| formula | space group | system | functional | remark | result |
|---|---|---|---|---|---|
| TiTaNbC3 | P-3m1 | - | LDA | - | density of states within about 0.4 eV of the Fermi level 0.309 states/eV per atom |
| ordered Zr0.5Ti0.5Si2 | Amm2, no. 38 | - | GGA-PBE | - | density of states within about 0.4 eV of the Fermi level 0.268 states/eV per atom |
| titanium cobalt germanide TiCoGe | P-62m, no. 189 | - | GGA-PBEsol | - | density of states within about 0.4 eV of the Fermi level 0.784 states/eV per atom; spin polarisation near the Fermi level 2.57 %; largest spin moment on one atom 0.130 μB |
| Sc3BTl | Pm-3m, no. 221 | - | LDA | doubtful | density of states within about 0.4 eV of the Fermi level 0.808 states/eV per atom |
| lanthanum nickel germanide LaNi2Ge2 | I4/mmm, no. 139 | - | GGA-PBEsol | - | density of states within about 0.4 eV of the Fermi level 0.740 states/eV per atom |
| YPt5 intermetallic | P6/mmm, no. 191 | - | GGA-PBEsol | - | density of states within about 0.4 eV of the Fermi level 0.678 states/eV per atom |
| ScAl | R-3m | - | GGA-PBEsol | - | density of states within about 0.4 eV of the Fermi level 0.487 states/eV per atom; Drude plasma energy (mean over directions) 3.487 eV; Drude plasma energy (in the basal plane) 3.485 eV; Drude plasma energy (along c) 3.490 eV; resistivity times mean free path, ρλ (mean over directions) 20.01 10⁻¹⁶ Ω m²; resistivity times mean free path, ρλ (in the basal plane) 20.02 10⁻¹⁶ Ω m² |
| tungsten molybdenum silicide W2MoSi6 | Immm, no. 71 | substitutional germanium impurity at the silicon site (next to 2 Mo, 5 Si and 3 W), Ge doping level: 16.7% | GGA-PBE | - | density of states within about 0.4 eV of the Fermi level 0.156 states/eV per atom |
| TaW | Cmmm | Hf substituting for Ta, 1 in 16 | GGA-PBEsol | - | density of states within about 0.4 eV of the Fermi level 0.766 states/eV per atom |
| body-centered cubic elemental lithium | - | neutral vacancy, 32-atom supercell | GGA-PBE | - | density of states within about 0.4 eV of the Fermi level 0.484 states/eV per atom |
| ordered HfSi0.5Ge0.5 | Pmmm, no. 47 | - | LAK | - | density of states within about 0.4 eV of the Fermi level 0.405 states/eV per atom |
| tantalum tungsten molybdenum phosphide TaWMo2P4 | Pmm2, no. 25 | substitutional arsenic impurity at the phosphorus site (next to 2 Mo and 4 W), (001) biaxial strain ε∥ = -0.8% (ordered-cell indexing), 6.25% As | GGA-PBE | - | density of states within about 0.4 eV of the Fermi level 0.381 states/eV per atom |
| TaMoS2Se2 | P3m1, no. 156 | substitutional arsenic impurity at the sulfur site (next to 3 Ta), substituted fraction x = 1/8 | LDA | - | density of states within about 0.4 eV of the Fermi level 0.381 states/eV per atom |
| NbWMo intermetallic | P3m1, no. 156 | substitutional silver impurity at the molybdenum site, Ag doping level: 11.1% | rSCAN | - | density of states within about 0.4 eV of the Fermi level 0.604 states/eV per atom |
| HfSSe | P-6m2, no. 187 | neutral hafnium-site vacancy (next to 6 Se), 24-atom supercell | SCAN | - | density of states within about 0.4 eV of the Fermi level 0.268 states/eV per atom |
| hafnium tungsten niobium oxide HfW2NbO8 | P2/m, no. 10 | neutral oxygen-site vacancy (next to 2 Nb and 1 W), 24-atom supercell | WC | - | density of states within about 0.4 eV of the Fermi level 0.357 states/eV per atom |
| ordered Hf0.5Zr0.5H2 | Imma, no. 74 | - | r²SCAN | - | density of states within about 0.4 eV of the Fermi level 0.198 states/eV per atom |
| hafnium niobium sulfide HfNbS4 | P-3m1, no. 164 | substitutional vanadium impurity at the niobium site, substituted fraction x = 1/4 | LDA | - | density of states within about 0.4 eV of the Fermi level 0.360 states/eV per atom; spin polarisation near the Fermi level 11.43 %; net spin moment of the cell 1.406 μB; largest spin moment on one atom 1.079 μB |
| tantalum tungsten molybdenum phosphide TaWMo3P5 | P3m1, no. 156 | substitutional selenium impurity at the phosphorus site (site 5 of 5), Se doping level: 20% | GGA-PBE | - | density of states within about 0.4 eV of the Fermi level 0.490 states/eV per atom |
| Co3IrGa12 intermetallic | Amm2, no. 38 | - | revPBE | - | density of states within about 0.4 eV of the Fermi level 0.400 states/eV per atom; energy of mixing from IrGa3 and CoGa3 in the P42/mnm structure -3.173 meV/atom |
| ordered Hf0.2Ti0.8N | C2/m, no. 12 | - | LAK | - | density of states within about 0.4 eV of the Fermi level 0.405 states/eV per atom |
| SnSiTe | - | substitutional germanium impurity at the silicon site in a sheet, Ge doping level: 25% | r²SCAN | - | density of states within about 0.4 eV of the Fermi level 0.414 states/eV per atom |
| Cu2NF | P-4m2, no. 115 | - | GGA-PBE | - | density of states within about 0.4 eV of the Fermi level 0.376 states/eV per atom |
| Fe4N | Pm-3m | O substituting for N, 25% O | PBE+U | - | density of states within about 0.4 eV of the Fermi level 0.463 states/eV per atom; spin polarisation near the Fermi level -68.44 %; net spin moment of the cell 44.8 μB; largest spin moment on one atom 3.152 μB |